DFT results

When a surface Ti atom (bonded to 9 Ti, and to O of the adsorbate; level with the adsorbate-free surface's top heavy atom; one of 6 alike) beside reacted RuO4 (split into ORu (on Ti) and 3 × O (on Ti)) on clean Ti(0001) (surface coverage 0.84 nm⁻²) is calculated with RPBE ΔSCF on r2SCAN+rVV10 geometries (remark: its lab check passed, but had no case like this; other products may be lower), the Ti 2p3/2 core-level binding energy relative to EF (calibrated against one experimental peak) is 453.88 eV and the binding energy offset of the titanium 2p3/2 photoemission peak from the substrate's own peak is 0.15 eV.
We ran PBEsol ΔSCF on r2SCAN geometries on a Ti atom (bonded to 3 N at 2.07 to 2.13 Å, 1 O at 2.16 Å and 1 Hf at 3.43 Å; 2.0 Å from the defect's centre; in the electrode's outer plane that the polarization points away from) at an O vacancy (1.4 Å outside the electrode's outer plane that the polarization points away from) in a stack of orthorhombic Hf0.5Zr0.5O2 thin film between (111)-oriented TiN electrodes (remark: atoms' shifts narrowly missed their lab check; one small model of the interface; the stack's own moments are left out) and found that its Ti 2p3/2 BE (vs. EF, calibrated to one measured line) is 455.15 eV, its shift in the titanium 2p binding energy from its average in the interior of the electrode in the structure without the defect is -0.41 eV, its Ti 2p core-level shift in the initial-state approximation, relative to the average for atoms inside the electrode in the absence of the defect is -0.34 eV and its screening contribution to the Ti 2p binding-energy shift, referenced to the average inside the electrode of the defect-free stack is -0.07 eV.
When a surface Ti atom (bonded to 5 O, and to O of the adsorbate; 1.7 Å below the adsorbate-free surface's top heavy atom) beside intact adsorbed MoO2Cl2 on hydroxylated (001) surface of anatase TiO2 with 4.7 terminal OH groups per nm² (surface coverage 0.78 nm⁻²) is calculated with r2SCAN ΔSCF on r2SCAN+rVV10 geometries (remark: its lab check passed, but had no case like this; the real surface's full reconstruction is left out; its calibration, in a metal, may not carry over; less sure for a transition metal in a compound), the Ti 2p3/2 binding energy (referenced to the vacuum level of the adsorbate-free surface, calibrated to one measured line) is 463.67 eV.
When a surface Ti atom (bonded to 5 N, and to In of the adsorbate; 0.1 Å below the adsorbate-free surface's top heavy atom; one of 2 alike) beside the adsorbed product of the step InMe2* → InMe* + Me* (earlier: InMe3 dissociates at its bond to Me) on clean (100) surface of TiN (surface coverage 0.86 nm⁻²) is calculated with r2SCAN ΔSCF on r2SCAN+rVV10 geometries (remark: its lab check passed, but had no case like this; the program warned about the relaxation's electronic state; its calibration, in a metal, may not carry over; the product may have lower forms), the Ti 2p3/2 core-level binding energy relative to EF (calibrated against one experimental peak) is 454.71 eV.
When a surface Ti atom (bonded to 8 Si, and to C of the adsorbate; 0.1 Å below the adsorbate-free surface's top heavy atom) beside intact adsorbed CH2 on bare C54-TiSi2(001) (coverage 0.64 per nm²) is calculated with r2SCAN ΔSCF on r2SCAN+rVV10 geometries (remark: its lab check passed, but had no case like this; the thin slab distorts; the surface is metastable, as it has a lower form; its calibration, in a metal, may not carry over), the Ti 2p3/2 core-level binding energy relative to EF (calibrated against one experimental peak) is 453.69 eV.